Computed values

Mo((CH₃)₃CN)Cl₂ adsorbed on the Mo(110) surface | rev-vdW-DF2 (remark: a bond is so stretched that an adsorbate may be little more than its pieces; some starts fell apart, so it may be short-lived) | net Bader charge on the adsorbate: -1.52 e | work function change on adsorption (one adsorbate per 1.12 nm²): -0.98 eV | highest harmonic wavenumber of the adsorbate: 3000 cm-1
InGaZnO₄ (amorphous, quench rate = 3 K/ps), Ga atom (bonded to 4 O; 3.67 Å from the defect) at an O vacancy (charge +2; the missing O was bonded to 2 In, 1 Ga and 1 Zn; nearest metals In at 2.0 Å, Zn at 2.1 Å, Ga at 2.3 Å, In at 2.8 Å and In at 2.8 Å) | HSE06 on r2SCAN geometries (remark: such values missed their lab check; a learned potential made the glass; includes a lasting rearrangement of the glass) | quadrupole coupling C_Q of ⁷¹Ga: -19.7 MHz
a 3-atom Ir cluster on Si(111), with one CH3 on each top Si atom, unreacted with the surface | rev-vdW-DF2 (remark: the same calculation in r2SCAN+rVV10 missed its lab check; may include a change of the surface itself; rests on an intact structure that is metastable against reacting with the surface; the flat form may be barely stable, or a saddle) | energy of the heaped or upright form less the flat-lying form: -0.48 eV
clean m-ZrO₂(1̄11), Br atom (bonded to Zr of the surface) of reacted HBr (split into Br (on Zr) and H (on O)), θ = 0.75 nm⁻² | r2SCAN ΔSCF on r2SCAN+rVV10 geometries (remark: its lab check passed, but had no case like this; other products may be lower) | core-level Br 3d5/2 binding energy (from the vacuum level of the adsorbate-free surface, calibrated to one measured line): 73.55 eV
baddeleyite-type HfO₂, defect pair of the hydrogen interstitial and a vacant oxygen site, charge +1, at a 3-fold site of O, C1 symmetry, local vibrational mode: the 2nd highest of 2 | PBEsol at r2SCAN's lattice (remark: the H fills the vacancy) | harmonic wavenumber: 1072 cm-1
reaction Rh(EtCp)(chd)* + O* → Rh(EtCp)* + cyclo[CH(O)CH2CH2CHCHCH]* on Rh(111), chd: 1,3-cyclohexadiene | harmonic transition-state theory on r2SCAN+rVV10//rev-vdW-DF2 (remark: the same calculation in rev-vdW-DF2 missed its lab check on barriers; the path may rise further; only an estimate, as no saddle converged; the slab's lower magnetic state isn't used) | log10 of the forward rate constant in s⁻¹ (200 °C, per site at unit coverages): 5.6 | log10 of the forward rate constant in s⁻¹ (300 °C, per site at unit coverages): 6.8 | log10 of the forward rate constant in s⁻¹ (400 °C, per site at unit coverages): 7.7 | log10 of the backward rate constant in s⁻¹ (300 °C, per site at unit coverages): -7.6
BCl₃/α-Al₂O₃(0001) (clean surface), undissociated, 0.73 molecules/nm² | ωB97M-V//r2SCAN+rVV10 (remark: not checked against measurements; at best metastable, as a reacted form is lower in r2SCAN+rVV10; a bond of the surface opens) | adsorption energy (negative if bound): -2.09 eV
Ir (Fm-3m), Te on Ir's site at the top of the slip by 1/6[11-2] on (111) | r²SCAN | Bader charge of Te (on the site nearest the fault plane): 0.70 e | distance from Te to its nearest atom (on the site nearest the fault plane): 2.702 Å | Bader charge of Te (far from the fault): 0.72 e | distance from Te to its nearest atom (far from the fault): 2.756 Å | relaxation volume (far from the fault): 5.8 Å³